At the r²SCAN level, a Ga atom (bonded to 5 O; 3.06 Å from the defect) at an O vacancy holding two H (charge 0; as two H on metals; the missing O was bonded to 1 In and 2 Ga; nearest metals In at 1.9 Å, Ga at 2.0 Å, Ga at 2.5 Å, Ga at 3.2 Å and Ga at 3.6 Å) in amorphous multicomponent oxide with In, Ga and Zn cations in a mole ratio of 2:3:1 (remark: not checked against measurements; a learned potential made the glass; includes a lasting rearrangement of the glass; with the core hole its sign may differ) shows a Ga 1s binding energy shift in the initial-state approximation, relative to the Ga mean in the pristine film of 0.32 eV and a Ga 1s binding energy shift without final-state effects, relative to the same atom in the absence of the defect of -0.01 eV.

At the DD-PBE0 level, O at an interstitial site in amorphous In-Ga oxide (In:Ga = 1:1 at. ratio) (remark: a learned potential made the glass; not checked against measurements, and a related check on crystals missed) shows a standard deviation among sites of the thermodynamic charge transition level (0/-2) of 0.21 eV and a site-to-site standard deviation of the charge transition level ε(0/-2) relative to the VBM of 0.21 eV.

According to optB88-vdW//rev-vdW-DF2, Al(CH3)3 adsorbed on Al/Sc-terminated Al3Sc(111) precovered with 7.7 Br per nm² (1.16 nm² cell) (remark: the same calculation in rev-vdW-DF2 missed its lab check on clean surfaces) has an E_ads (negative if bound) of -0.61 eV.

According to PBEsol on HSE06 geometries, an yttrium–titanium defect pair (Y_Al–Ti_Al) in wurtzite AlN (#186) (charge -1, spin 1, about Cs symmetry, nucleus: Al with 4 N at 1.85 to 1.92 Å, 2.87 Å from the atom with the most spin, mean of 2 alike) has an e²qQ/h of ²⁷Al of 1.68 MHz and an atomic spin population (Voronoi partitioning) of 0.025 electrons.

According to r²SCAN, F on O's site next to a vacancy of O in alpha-quartz SiO2 (P3221) (net spin 0 μB at charge +3 and 1 μB at charge +2, in a metastable form at charge +3) (remark: one charge is never the lowest (negative U); the pair isn't bound at some charges; an unsure charge correction; this method missed its lab check) has a transition level ε(3+/2+) measured from the VBM of 0.14 eV and a transition level ε(3+/2+) measured down from the CBM of 6.47 eV.

According to r²SCAN, the Mn-H pair (Mn on Cu's site and interstitial H) in CuAl2 (I4/mcm) (θ phase structure, 96-site supercell, 3.39 Å apart, sharing 1 host neighbour, H beside 2 Al) has a closest H-Al contact of 1.63 Å.

At the r2SCAN+rVV10 on r2SCAN geometries level, the recoil ejection of F from the surface of bixbyite In2O3(111) fluorinated with 3.4 bridging F per nm² (kick 50° from the outward normal at a random open azimuth to the outermost F, which has 2 F-In bonds to the surface, 1.78 nm² cell at 0 K) (remark: not checked against measurements) shows a neutral F removal energy at frozen geometry of 5.24 eV.

At the LAK on r2SCAN geometries level, an O atom (bonded to 4 Zn; 2.89 Å from the defect) at an O vacancy holding two H (charge +2; as one H on metal and a hydroxyl; the missing O was bonded to 1 In, 1 Ga and 2 Zn; nearest metals Ga at 1.9 Å, Zn at 2.0 Å, In at 2.6 Å, Ga at 3.3 Å and Zn at 3.5 Å) in amorphous multicomponent oxide with In, Ga and Zn cations in a mole ratio of 1:1:4 (remark: such values missed their lab check; a learned potential made the glass; the structure isn't a minimum in HSE06) shows a NQCC C_Q for ¹⁷O of 3.27 MHz.